Relaxed structures from a DFT study of these cases:
- tricarbonyl(trimethylenemethane)ruthenium adsorbed on chlorinated monoclinic HfO2(-111), with 2.3 terminal Cl and 6.9 bridging Cl per nm²
- the reaction Ru(tmm)(CO)3 → Ru(tmm)(CO)2* + CO (Ru(tmm)(CO)3 = tricarbonyl(trimethylenemethane)ruthenium) on chlorinated monoclinic HfO2(-111), with 2.3 terminal Cl and 6.9 bridging Cl per nm²

They can include metastable forms and reference structures, such as a clean host or a free molecule. Learned potentials proposed many of the starting structures, and made any amorphous part.

A slab (C7Cl24H6Hf36O63Ru), relaxed in r2SCAN+rVV10 with the first 42 atoms held:
137
Lattice="11.8704 0 0 -4.9449 11.0328 0 0 0 32.5" pbc="T T F"
Cl 4.512 2.11 6
Cl -1.092 5.788 6.001
Cl 5.172 9.465 6
Cl -0.351 2.509 6.469
Cl 5.913 6.187 6.468
Cl 0.31 9.863 6.469
Cl 7.944 3.608 6.684
Cl 2.34 7.286 6.684
Cl -3.265 10.963 6.684
Cl 7.888 0.628 6.99
Cl 2.283 4.305 6.99
Cl -3.322 7.982 6.99
O 10.39 0.469 8.192
Hf 9.594 2.335 8.177
O 4.785 4.146 8.191
Hf 3.989 6.012 8.177
O -0.821 7.824 8.192
Hf -1.616 9.69 8.177
Hf 3.752 2.41 8.281
Hf -1.853 6.087 8.281
Hf 4.412 9.765 8.281
O 4.139 0.48 8.472
O -1.466 4.158 8.473
O 4.799 7.835 8.473
Hf 6.124 0.074 8.667
Hf 0.519 3.752 8.666
Hf 6.784 7.429 8.666
O 1.78 2.051 8.759
O 8.045 5.728 8.76
O 2.44 9.406 8.759
Hf 0.452 0.42 8.874
Hf 6.717 4.098 8.874
Hf 1.112 7.775 8.874
O 5.896 2.092 9.122
O 0.29 5.77 9.122
O 6.556 9.447 9.122
O -0.585 2.196 9.509
O 5.68 5.873 9.509
O 0.076 9.551 9.509
O 8.383 2.891 9.671
O 2.778 6.569 9.671
O -2.828 10.246 9.671
O 3.76 2.922 10.388
O -1.845 6.598 10.389
O 4.42 10.276 10.388
O 6.624 0.19 10.747
O 1.019 3.868 10.747
O 7.283 7.544 10.747
O 0.229 0.289 10.985
O 6.495 3.967 10.985
O 0.89 7.644 10.986
Hf 5.438 2.033 11.284
Hf -0.167 5.71 11.285
Hf 6.099 9.387 11.283
O 4.192 0.409 11.449
O -1.413 4.087 11.451
O 4.851 7.764 11.451
Hf -0.273 2.315 11.622
Hf 5.992 5.993 11.622
Hf 0.387 9.67 11.622
Hf 8.528 3.477 11.667
Hf 2.922 7.154 11.668
Hf -2.682 10.833 11.666
O 9.672 1.691 11.829
O 4.067 5.369 11.829
O -1.537 9.046 11.828
Hf 8.428 0.061 11.981
Hf 2.824 3.739 11.982
Hf -2.781 7.417 11.981
O 1.755 1.82 12.294
O 8.02 5.498 12.296
O 2.414 9.174 12.296
O 7.238 1.909 12.517
O 1.633 5.585 12.518
O -3.971 9.263 12.512
O 4.497 2.843 12.884
O -1.108 6.52 12.885
O 5.156 10.196 12.883
O -0.123 2.905 13.642
O 6.142 6.584 13.643
O 0.538 10.262 13.642
O -2.363 10.941 13.747
O 8.846 3.587 13.751
O 3.238 7.263 13.752
O 7.977 0.001 14.145
O 2.37 3.677 14.146
O -3.235 7.357 14.145
Hf 1.548 1.675 14.411
Hf 7.812 5.357 14.412
Hf 2.206 9.032 14.414
O 0.205 0.057 14.497
O 6.474 3.739 14.506
O 0.868 7.413 14.51
Hf 7.732 2.023 14.571
Hf 2.125 5.698 14.574
Hf -3.478 9.378 14.567
O 9.716 1.623 14.812
O 4.111 5.299 14.808
O -1.491 8.978 14.806
Hf 4.501 3.368 14.99
Hf -1.105 7.047 14.993
Hf 5.16 10.725 14.986
O 3.464 1.628 15.117
Hf -1.353 3.445 15.136
O -2.144 5.308 15.118
Hf 4.91 7.12 15.137
O 4.122 8.985 15.115
Hf -0.69 10.799 15.138
Cl 5.988 1.471 16.262
Cl 0.377 5.143 16.268
Cl 6.643 8.823 16.264
Cl 0.31 2.16 16.601
Cl 6.577 5.845 16.607
Cl 0.974 9.527 16.607
Cl 8.593 3.259 16.814
Cl 2.984 6.936 16.812
Cl -2.642 10.616 16.783
Cl 3.779 3.67 17.285
Cl -1.829 7.352 17.29
Cl 4.442 11.018 17.29
O 4.418 0.689 19.044
H 11.563 0.357 19.321
H -3.908 10.136 19.268
O 0.984 3.903 19.352
C 3.501 0.974 19.671
C 1.39 2.951 19.842
C -4.4 10.933 19.811
Ru 1.971 1.369 20.746
C -4.344 10.912 21.238
H -2.604 9.617 21.272
H 11.078 1.528 21.447
C -3.118 10.419 21.786
C 0.069 1.038 21.885
C 2.915 2.281 22.135
H -2.964 10.477 22.856
H 0.181 1.136 22.957
O 3.457 2.806 22.995

A slab (C7Cl24H6Hf36O63Ru), relaxed in r2SCAN+rVV10 with the first 42 atoms held:
137
Lattice="11.8704 0 0 -4.9449 11.0328 0 0 0 32.5" pbc="T T F"
Cl 4.512 2.11 6
Cl -1.092 5.788 6.001
Cl 5.172 9.465 6
Cl -0.351 2.509 6.469
Cl 5.913 6.187 6.468
Cl 0.31 9.863 6.469
Cl 7.944 3.608 6.684
Cl 2.34 7.286 6.684
Cl -3.265 10.963 6.684
Cl 7.888 0.628 6.99
Cl 2.283 4.305 6.99
Cl -3.322 7.982 6.99
O 10.39 0.469 8.192
Hf 9.594 2.335 8.177
O 4.785 4.146 8.191
Hf 3.989 6.012 8.177
O -0.821 7.824 8.192
Hf -1.616 9.69 8.177
Hf 3.752 2.41 8.281
Hf -1.853 6.087 8.281
Hf 4.412 9.765 8.281
O 4.139 0.48 8.472
O -1.466 4.158 8.473
O 4.799 7.835 8.473
Hf 6.124 0.074 8.667
Hf 0.519 3.752 8.666
Hf 6.784 7.429 8.666
O 1.78 2.051 8.759
O 8.045 5.728 8.76
O 2.44 9.406 8.759
Hf 0.452 0.42 8.874
Hf 6.717 4.098 8.874
Hf 1.112 7.775 8.874
O 5.896 2.092 9.122
O 0.29 5.77 9.122
O 6.556 9.447 9.122
O -0.585 2.196 9.509
O 5.68 5.873 9.509
O 0.076 9.551 9.509
O 8.383 2.891 9.671
O 2.778 6.569 9.671
O -2.828 10.246 9.671
O 3.76 2.922 10.388
O -1.845 6.598 10.388
O 4.42 10.276 10.389
O 6.625 0.19 10.748
O 1.019 3.868 10.747
O 7.284 7.545 10.747
O 0.229 0.29 10.985
O 6.495 3.966 10.985
O 0.89 7.644 10.985
Hf 5.438 2.033 11.284
Hf -0.167 5.71 11.284
Hf 6.099 9.387 11.282
O 4.192 0.409 11.449
O 4.852 7.764 11.45
O -1.414 4.086 11.451
Hf -0.273 2.315 11.623
Hf 5.992 5.993 11.623
Hf 0.387 9.67 11.623
Hf 8.528 3.476 11.667
Hf 2.922 7.155 11.667
Hf -2.682 10.834 11.665
O 9.672 1.69 11.83
O 4.067 5.369 11.829
O -1.538 9.047 11.829
Hf 8.428 0.061 11.981
Hf 2.824 3.74 11.982
Hf -2.78 7.416 11.98
O 1.754 1.821 12.295
O 8.02 5.496 12.294
O 2.414 9.175 12.296
O 7.238 1.907 12.517
O 1.633 5.586 12.516
O -3.971 9.265 12.513
O 4.496 2.842 12.885
O -1.108 6.52 12.883
O 5.156 10.194 12.885
O -0.124 2.905 13.643
O 6.14 6.582 13.641
O 0.537 10.262 13.643
O -2.362 10.945 13.749
O 8.845 3.584 13.751
O 3.239 7.265 13.751
O 7.977 0 14.146
O 2.37 3.679 14.147
O -3.233 7.357 14.141
Hf 1.548 1.68 14.412
Hf 7.811 5.355 14.411
Hf 2.205 9.032 14.413
O 0.208 0.063 14.502
O 6.473 3.733 14.507
O 0.865 7.414 14.506
Hf 7.732 2.022 14.571
Hf 2.125 5.701 14.571
Hf -3.476 9.38 14.564
O 9.716 1.62 14.816
O 4.11 5.3 14.809
O -1.493 8.979 14.809
Hf 4.5 3.37 14.994
Hf -1.108 7.047 14.992
Hf 5.161 10.721 14.987
O 3.462 1.631 15.122
Hf -1.355 3.443 15.139
O -2.143 5.306 15.113
Hf 4.911 7.121 15.138
O 4.116 8.985 15.127
Hf -0.694 10.8 15.138
Cl 6.645 8.819 16.235
Cl 5.988 1.465 16.268
Cl 0.376 5.146 16.266
Cl 0.317 2.169 16.608
Cl 6.584 5.846 16.599
Cl 0.97 9.521 16.609
Cl 8.591 3.259 16.814
Cl 2.972 6.93 16.804
Cl -2.625 10.612 16.809
Cl 3.799 3.672 17.295
Cl -1.835 7.342 17.287
Cl 4.467 11.021 17.298
H 4.749 8.609 18.91
H 6.751 10.033 19.108
H 4.842 6.824 19.362
C 5.31 7.801 19.367
C 6.74 7.88 19.396
C 7.272 9.198 19.563
H -3.53 9.313 19.7
H 6.963 5.864 20.163
C 7.389 6.86 20.157
H 8.459 6.923 20.307
Ru 6.206 8.357 21.345
C 5.095 9.877 21.685
O 4.43 10.795 21.831
C 5.229 7.11 22.419
C 7.55 8.76 22.644
O 4.643 6.337 23.023
O -3.483 8.997 23.385

A slab (C7Cl24H6Hf36O63Ru), relaxed in r2SCAN+rVV10 with the first 42 atoms held:
137
Lattice="11.8704 0 0 -4.9449 11.0328 0 0 0 32.5" pbc="T T F"
Cl 4.512 2.11 6
Cl -1.092 5.788 6.001
Cl 5.172 9.465 6
Cl -0.351 2.509 6.469
Cl 5.913 6.187 6.468
Cl 0.31 9.863 6.469
Cl 7.944 3.608 6.684
Cl 2.34 7.286 6.684
Cl -3.265 10.963 6.684
Cl 7.888 0.628 6.99
Cl 2.283 4.305 6.99
Cl -3.322 7.982 6.99
O 10.39 0.469 8.192
Hf 9.594 2.335 8.177
O 4.785 4.146 8.191
Hf 3.989 6.012 8.177
O -0.821 7.824 8.192
Hf -1.616 9.69 8.177
Hf 3.752 2.41 8.281
Hf -1.853 6.087 8.281
Hf 4.412 9.765 8.281
O 4.139 0.48 8.472
O -1.466 4.158 8.473
O 4.799 7.835 8.473
Hf 6.124 0.074 8.667
Hf 0.519 3.752 8.666
Hf 6.784 7.429 8.666
O 1.78 2.051 8.759
O 8.045 5.728 8.76
O 2.44 9.406 8.759
Hf 0.452 0.42 8.874
Hf 6.717 4.098 8.874
Hf 1.112 7.775 8.874
O 5.896 2.092 9.122
O 0.29 5.77 9.122
O 6.556 9.447 9.122
O -0.585 2.196 9.509
O 5.68 5.873 9.509
O 0.076 9.551 9.509
O 8.383 2.891 9.671
O 2.778 6.569 9.671
O -2.828 10.246 9.671
O 3.76 2.922 10.388
O -1.845 6.598 10.388
O 4.42 10.276 10.389
O 6.625 0.19 10.748
O 1.019 3.868 10.747
O 7.284 7.545 10.747
O 0.229 0.289 10.985
O 6.495 3.966 10.985
O 0.89 7.644 10.985
Hf 5.438 2.033 11.284
Hf -0.166 5.71 11.284
Hf 6.099 9.387 11.283
O 4.192 0.409 11.449
O 4.852 7.764 11.45
O -1.414 4.086 11.451
Hf -0.273 2.315 11.623
Hf 5.992 5.992 11.622
Hf 0.387 9.67 11.623
Hf 8.528 3.476 11.667
Hf 2.923 7.155 11.667
Hf -2.682 10.834 11.666
O 9.673 1.69 11.83
O 4.067 5.369 11.829
O -1.538 9.047 11.829
Hf 8.429 0.061 11.982
Hf 2.824 3.739 11.982
Hf -2.78 7.416 11.98
O 1.754 1.821 12.295
O 8.02 5.496 12.294
O 2.414 9.175 12.296
O 7.239 1.907 12.517
O 1.634 5.586 12.516
O -3.971 9.265 12.513
O 4.496 2.842 12.885
O -1.108 6.52 12.883
O 5.156 10.194 12.885
O -0.124 2.905 13.643
O 6.14 6.582 13.64
O 0.537 10.262 13.643
O -2.362 10.945 13.749
O 8.845 3.583 13.751
O 3.24 7.265 13.751
O 7.977 0 14.147
O 2.37 3.679 14.147
O -3.233 7.356 14.141
Hf 1.548 1.679 14.412
Hf 7.812 5.355 14.41
Hf 2.206 9.032 14.413
O 0.209 0.062 14.503
O 6.473 3.733 14.506
O 0.866 7.413 14.506
Hf 7.732 2.022 14.571
Hf 2.125 5.701 14.572
Hf -3.477 9.379 14.564
O 9.716 1.62 14.816
O 4.11 5.3 14.809
O -1.493 8.978 14.809
Hf 4.501 3.37 14.994
Hf -1.107 7.047 14.991
Hf 5.162 10.721 14.988
O 3.463 1.631 15.121
Hf -1.354 3.442 15.139
O -2.142 5.306 15.113
Hf 4.911 7.121 15.138
O 4.117 8.985 15.126
Hf -0.694 10.8 15.138
Cl 6.646 8.818 16.237
Cl 5.988 1.465 16.268
Cl 0.376 5.146 16.267
Cl 0.318 2.169 16.608
Cl 6.585 5.845 16.597
Cl 0.971 9.52 16.609
Cl 8.592 3.258 16.815
Cl 2.974 6.931 16.805
Cl -2.624 10.611 16.809
Cl 3.798 3.671 17.294
Cl -1.834 7.341 17.287
Cl 4.47 11.02 17.299
H 4.75 8.617 18.985
H 6.78 10.008 19.168
H 4.83 6.818 19.381
C 5.312 7.789 19.402
C 6.743 7.848 19.391
C 7.3 9.152 19.582
H -3.497 9.246 19.689
H 6.959 5.805 20.088
C 7.4 6.795 20.1
H 8.475 6.839 20.218
Ru 6.276 8.269 21.37
C 5.202 9.794 21.797
O 4.561 10.716 22.01
C 5.307 7.004 22.429
C 7.667 8.616 22.636
O 4.719 6.224 23.023
O -3.341 8.826 23.356

A slab (C7Cl24H6Hf36O63Ru), relaxed in r2SCAN+rVV10 with the first 42 atoms held:
137
Lattice="11.8704 0 0 -4.9449 11.0328 0 0 0 32.5" pbc="T T F"
Cl 4.512 2.11 6
Cl -1.092 5.788 6.001
Cl 5.172 9.465 6
Cl -0.351 2.509 6.469
Cl 5.913 6.187 6.468
Cl 0.31 9.863 6.469
Cl 7.944 3.608 6.684
Cl 2.34 7.286 6.684
Cl -3.265 10.963 6.684
Cl 7.888 0.628 6.99
Cl 2.283 4.305 6.99
Cl -3.322 7.982 6.99
O 10.39 0.469 8.192
Hf 9.594 2.335 8.177
O 4.785 4.146 8.191
Hf 3.989 6.012 8.177
O -0.821 7.824 8.192
Hf -1.616 9.69 8.177
Hf 3.752 2.41 8.281
Hf -1.853 6.087 8.281
Hf 4.412 9.765 8.281
O 4.139 0.48 8.472
O -1.466 4.158 8.473
O 4.799 7.835 8.473
Hf 6.124 0.074 8.667
Hf 0.519 3.752 8.666
Hf 6.784 7.429 8.666
O 1.78 2.051 8.759
O 8.045 5.728 8.76
O 2.44 9.406 8.759
Hf 0.452 0.42 8.874
Hf 6.717 4.098 8.874
Hf 1.112 7.775 8.874
O 5.896 2.092 9.122
O 0.29 5.77 9.122
O 6.556 9.447 9.122
O -0.585 2.196 9.509
O 5.68 5.873 9.509
O 0.076 9.551 9.509
O 8.383 2.891 9.671
O 2.778 6.569 9.671
O -2.828 10.246 9.671
O 3.76 2.922 10.388
O -1.845 6.598 10.388
O 4.42 10.276 10.389
O 6.624 0.19 10.748
O 1.019 3.868 10.747
O 7.284 7.545 10.747
O 0.229 0.289 10.985
O 6.494 3.966 10.986
O 0.89 7.644 10.985
Hf 5.438 2.033 11.284
Hf -0.167 5.71 11.284
Hf 6.099 9.387 11.283
O 4.192 0.409 11.449
O 4.852 7.764 11.45
O -1.414 4.086 11.451
Hf -0.273 2.315 11.623
Hf 5.992 5.993 11.623
Hf 0.387 9.67 11.623
Hf 8.528 3.476 11.667
Hf 2.922 7.155 11.667
Hf -2.682 10.834 11.666
O 9.672 1.69 11.83
O 4.067 5.369 11.829
O -1.538 9.047 11.829
Hf 8.428 0.061 11.982
Hf 2.824 3.739 11.982
Hf -2.78 7.416 11.98
O 1.754 1.821 12.295
O 8.02 5.496 12.294
O 2.414 9.175 12.297
O 7.238 1.907 12.517
O 1.633 5.586 12.516
O -3.971 9.265 12.513
O 4.496 2.842 12.885
O -1.108 6.52 12.883
O 5.156 10.194 12.885
O -0.124 2.905 13.644
O 6.14 6.581 13.641
O 0.537 10.262 13.643
O -2.362 10.945 13.749
O 8.845 3.583 13.751
O 3.239 7.265 13.751
O 7.977 0 14.147
O 2.37 3.679 14.147
O -3.233 7.356 14.142
Hf 1.548 1.679 14.412
Hf 7.811 5.355 14.411
Hf 2.205 9.032 14.413
O 0.208 0.063 14.502
O 6.473 3.733 14.507
O 0.865 7.414 14.506
Hf 7.732 2.022 14.571
Hf 2.125 5.701 14.571
Hf -3.477 9.38 14.564
O 9.716 1.62 14.816
O 4.11 5.3 14.809
O -1.493 8.979 14.809
Hf 4.5 3.37 14.994
Hf -1.108 7.047 14.992
Hf 5.162 10.721 14.987
O 3.462 1.631 15.122
Hf -1.355 3.443 15.139
O -2.143 5.306 15.113
Hf 4.91 7.121 15.138
O 4.116 8.985 15.127
Hf -0.694 10.8 15.139
Cl 6.646 8.819 16.236
Cl 5.988 1.465 16.268
Cl 0.376 5.146 16.266
Cl 0.317 2.169 16.608
Cl 6.584 5.845 16.598
Cl 0.97 9.52 16.609
Cl 8.591 3.259 16.814
Cl 2.971 6.93 16.804
Cl -2.625 10.611 16.809
Cl 3.8 3.672 17.295
Cl -1.835 7.341 17.287
Cl 4.468 11.022 17.299
H 4.759 8.612 18.903
H 6.776 10.014 19.127
H 4.829 6.823 19.344
C 5.308 7.796 19.359
C 6.738 7.859 19.4
C 7.283 9.169 19.58
H -3.519 9.271 19.726
H 6.931 5.834 20.153
C 7.369 6.825 20.158
H 8.439 6.875 20.318
Ru 6.194 8.327 21.348
C 5.099 9.859 21.689
O 4.445 10.784 21.841
C 5.191 7.083 22.402
C 7.532 8.7 22.663
O 4.588 6.313 22.994
O -3.508 8.917 23.417

A slab (C7Cl24H6Hf36O63Ru), relaxed in r2SCAN+rVV10 with the first 42 atoms held:
137
Lattice="11.8704 0 0 -4.9449 11.0328 0 0 0 32.5" pbc="T T F"
Cl 4.512 2.11 6
Cl -1.092 5.788 6.001
Cl 5.172 9.465 6
Cl -0.351 2.509 6.469
Cl 5.913 6.187 6.468
Cl 0.31 9.863 6.469
Cl 7.944 3.608 6.684
Cl 2.34 7.286 6.684
Cl -3.265 10.963 6.684
Cl 7.888 0.628 6.99
Cl 2.283 4.305 6.99
Cl -3.322 7.982 6.99
O 10.39 0.469 8.192
Hf 9.594 2.335 8.177
O 4.785 4.146 8.191
Hf 3.989 6.012 8.177
O -0.821 7.824 8.192
Hf -1.616 9.69 8.177
Hf 3.752 2.41 8.281
Hf -1.853 6.087 8.281
Hf 4.412 9.765 8.281
O 4.139 0.48 8.472
O -1.466 4.158 8.473
O 4.799 7.835 8.473
Hf 6.124 0.074 8.667
Hf 0.519 3.752 8.666
Hf 6.784 7.429 8.666
O 1.78 2.051 8.759
O 8.045 5.728 8.76
O 2.44 9.406 8.759
Hf 0.452 0.42 8.874
Hf 6.717 4.098 8.874
Hf 1.112 7.775 8.874
O 5.896 2.092 9.122
O 0.29 5.77 9.122
O 6.556 9.447 9.122
O -0.585 2.196 9.509
O 5.68 5.873 9.509
O 0.076 9.551 9.509
O 8.383 2.891 9.671
O 2.778 6.569 9.671
O -2.828 10.246 9.671
O 3.76 2.922 10.388
O -1.845 6.598 10.389
O 4.42 10.276 10.388
O 6.624 0.19 10.747
O 1.019 3.868 10.747
O 7.283 7.544 10.747
O 0.229 0.289 10.985
O 6.495 3.967 10.985
O 0.89 7.644 10.985
Hf 5.438 2.033 11.284
Hf -0.167 5.71 11.285
Hf 6.099 9.387 11.283
O 4.192 0.409 11.449
O -1.414 4.087 11.451
O 4.851 7.764 11.451
Hf -0.273 2.315 11.623
Hf 5.992 5.993 11.623
Hf 0.387 9.67 11.622
Hf 8.528 3.477 11.667
Hf 2.922 7.154 11.668
Hf -2.682 10.833 11.666
O 9.672 1.691 11.829
O 4.067 5.369 11.829
O -1.537 9.046 11.827
Hf 8.429 0.061 11.981
Hf 2.824 3.739 11.982
Hf -2.78 7.417 11.981
O 1.755 1.82 12.294
O 8.02 5.498 12.296
O 2.414 9.174 12.296
O 7.238 1.909 12.516
O 1.633 5.585 12.519
O -3.971 9.263 12.512
O 4.497 2.843 12.884
O -1.108 6.52 12.885
O 5.156 10.196 12.883
O -0.123 2.905 13.642
O 6.142 6.583 13.643
O 0.538 10.261 13.641
O -2.363 10.941 13.747
O 8.846 3.587 13.751
O 3.238 7.263 13.753
O 7.976 0.001 14.145
O 2.37 3.676 14.146
O -3.235 7.357 14.145
Hf 1.548 1.675 14.411
Hf 7.812 5.357 14.412
Hf 2.207 9.032 14.414
O 0.205 0.056 14.497
O 6.474 3.739 14.505
O 0.868 7.412 14.51
Hf 7.731 2.024 14.57
Hf 2.125 5.698 14.575
Hf -3.478 9.378 14.567
O 9.715 1.623 14.812
O 4.111 5.299 14.809
O -1.492 8.978 14.806
Hf 4.501 3.368 14.991
Hf -1.105 7.047 14.993
Hf 5.16 10.725 14.987
O 3.465 1.628 15.115
Hf -1.354 3.445 15.137
O -2.144 5.308 15.118
Hf 4.91 7.12 15.137
O 4.123 8.985 15.116
Hf -0.69 10.799 15.138
Cl 5.988 1.472 16.262
Cl 0.378 5.142 16.269
Cl 6.644 8.823 16.264
Cl 0.309 2.159 16.6
Cl 6.577 5.845 16.607
Cl 0.975 9.527 16.607
Cl 8.592 3.26 16.813
Cl 2.984 6.936 16.812
Cl -2.642 10.617 16.781
Cl 3.777 3.669 17.286
Cl -1.83 7.353 17.29
Cl 4.446 11.018 17.291
O 4.445 0.674 19.034
H 11.598 0.25 19.332
H -3.845 10.058 19.271
O 0.967 3.832 19.365
C 3.527 0.94 19.667
C -4.353 10.843 19.818
C 1.383 2.883 19.853
Ru 1.995 1.306 20.748
C -4.289 10.822 21.245
H -2.523 9.561 21.266
H 11.102 1.408 21.464
C -3.05 10.353 21.784
C 0.105 0.935 21.896
C 2.933 2.228 22.134
H -2.891 10.413 22.853
H 0.219 1.033 22.969
O 3.479 2.751 22.993

A slab (C7Cl24H6Hf36O63Ru), relaxed in r2SCAN+rVV10 with the first 42 atoms held:
137
Lattice="11.8704 0 0 -4.9449 11.0328 0 0 0 32.5" pbc="T T F"
Cl 4.512 2.11 6
Cl -1.092 5.788 6.001
Cl 5.172 9.465 6
Cl -0.351 2.509 6.469
Cl 5.913 6.187 6.468
Cl 0.31 9.863 6.469
Cl 7.944 3.608 6.684
Cl 2.34 7.286 6.684
Cl -3.265 10.963 6.684
Cl 7.888 0.628 6.99
Cl 2.283 4.305 6.99
Cl -3.322 7.982 6.99
O 10.39 0.469 8.192
Hf 9.594 2.335 8.177
O 4.785 4.146 8.191
Hf 3.989 6.012 8.177
O -0.821 7.824 8.192
Hf -1.616 9.69 8.177
Hf 3.752 2.41 8.281
Hf -1.853 6.087 8.281
Hf 4.412 9.765 8.281
O 4.139 0.48 8.472
O -1.466 4.158 8.473
O 4.799 7.835 8.473
Hf 6.124 0.074 8.667
Hf 0.519 3.752 8.666
Hf 6.784 7.429 8.666
O 1.78 2.051 8.759
O 8.045 5.728 8.76
O 2.44 9.406 8.759
Hf 0.452 0.42 8.874
Hf 6.717 4.098 8.874
Hf 1.112 7.775 8.874
O 5.896 2.092 9.122
O 0.29 5.77 9.122
O 6.556 9.447 9.122
O -0.585 2.196 9.509
O 5.68 5.873 9.509
O 0.076 9.551 9.509
O 8.383 2.891 9.671
O 2.778 6.569 9.671
O -2.828 10.246 9.671
O 3.76 2.921 10.388
O -1.846 6.599 10.389
O 4.42 10.277 10.388
O 6.624 0.191 10.747
O 1.019 3.868 10.747
O 7.284 7.545 10.747
O 0.23 0.289 10.985
O 6.495 3.966 10.985
O 0.889 7.643 10.985
Hf 5.439 2.032 11.283
Hf -0.167 5.71 11.284
Hf 6.098 9.388 11.284
O 4.191 0.41 11.45
O -1.413 4.087 11.452
O 4.852 7.765 11.452
Hf -0.273 2.315 11.623
Hf 5.993 5.993 11.622
Hf 0.387 9.671 11.622
Hf 8.528 3.476 11.668
Hf 2.922 7.154 11.667
Hf -2.683 10.832 11.667
O 9.672 1.692 11.829
O 4.067 5.369 11.827
O -1.538 9.046 11.829
Hf 8.429 0.062 11.982
Hf 2.823 3.74 11.98
Hf -2.781 7.417 11.982
O 1.755 1.819 12.296
O 8.021 5.496 12.296
O 2.415 9.175 12.292
O 7.238 1.909 12.518
O 1.634 5.585 12.516
O -3.972 9.263 12.517
O 4.497 2.844 12.883
O -1.109 6.52 12.884
O 5.157 10.2 12.883
O -0.124 2.904 13.644
O 6.145 6.585 13.641
O 0.536 10.262 13.639
O 3.239 7.262 13.749
O 8.844 3.585 13.753
O -2.365 10.94 13.751
O 7.975 0.001 14.146
O 2.37 3.677 14.143
O -3.234 7.356 14.147
Hf 1.548 1.677 14.413
Hf 7.814 5.356 14.412
Hf 2.209 9.032 14.408
O 0.208 0.058 14.508
O 6.474 3.736 14.508
O 0.868 7.409 14.505
Hf 7.729 2.022 14.575
Hf 2.128 5.698 14.573
Hf -3.478 9.377 14.572
O 9.714 1.622 14.813
O 4.114 5.301 14.8
O -1.493 8.978 14.811
Hf 4.499 3.368 14.987
Hf -1.104 7.046 14.992
Hf 5.16 10.724 14.991
O 3.465 1.627 15.112
Hf -1.354 3.442 15.138
O -2.142 5.306 15.117
Hf 4.913 7.121 15.133
O 4.126 8.983 15.109
Hf -0.69 10.798 15.138
Cl 5.98 1.476 16.275
Cl 0.38 5.145 16.268
Cl 6.646 8.821 16.267
Cl 0.312 2.165 16.608
Cl 6.575 5.842 16.606
Cl 0.986 9.523 16.589
Cl 8.591 3.258 16.816
Cl 2.988 6.94 16.809
Cl -2.62 10.614 16.811
Cl 3.739 3.683 17.267
Cl -1.817 7.346 17.29
Cl 4.439 11.015 17.288
C 0.183 11.025 19.445
H 4.841 2.143 19.527
H 7.038 1.021 19.573
H 3.297 1.154 19.594
C 6.524 0.083 19.748
C 4.375 1.182 19.698
H -1.523 9.714 19.741
H 2.189 10.224 19.68
H 0.112 8.881 19.777
C -0.448 9.805 19.843
Ru 5.144 0.118 21.517
C 5.898 1.645 22.389
C 3.502 0.099 22.497
C 1.101 9.825 22.561
O 6.353 2.577 22.87
O 2.497 0.091 23.042
O 1.652 9.015 23.149
